Computed values

the reaction Rh(acac)* + H* → Rh* + Hacac* on Rh(111), Hacac: acetylacetone (enol), acac: acetylacetonate
functional: rev-vdW-DF2
remark: this method puts whole depositions too far uphill
reaction energy at infinite separation of the adsorbed species: 0.25 eV

bare Mo(110), reaction Mo(MeCp)(CO)2(NO) → Mo(MeCp)(CO)2* + NO* (Mo(MeCp)(CO)2(NO) = dicarbonyl(methylcyclopentadienyl)(nitrosyl)molybdenum), 1.12 nm² cell
functional: rev-vdW-DF2//r2SCAN+rVV10
remark: not checked against measurements
adsorbed-product state energy with respect to the isolated reactants (with annealing of the surface): -4.78 eV

bare Ru(0001), reaction Ru(EtCp)2 → C14H17Ru* + H* (by C-H scission; Ru(EtCp)2 = bis(ethylcyclopentadienyl)ruthenium) at a full inhibitor layer of diethyl disulfide (bound by Et2S2 → 2 C2H5S*; 2.5 per nm²), 1.57 nm² cell
functional: r2SCAN+rVV10
remark: not checked against measurements; the inhibitors move aside, over an unknown barrier
reaction energy from the separated reactants to the adsorbed products: -0.02 eV

α-cristobalite SiO2(101) at a hydroxyl coverage of 4.9 nm⁻² (one OH per silanol Si), reaction O-AlMe2* + OH → O-AlMe(CH2)* + H2O (hydrogen abstraction by a radical; following O-H* + AlMe3 → O-AlMe2* + CH4; the grafted Al is bonded to one O and one OH of the surface), 1.63 nm² cell
functional: rev-vdW-DF2//r2SCAN+rVV10
remark: not checked against measurements
reaction energy from separated reactants to separated products: -0.97 eV
reaction energy ΔEr before product desorption, referenced to the separated reactants: -1.14 eV
energy change on desorption of the product molecule (adsorbed → gas): 0.17 eV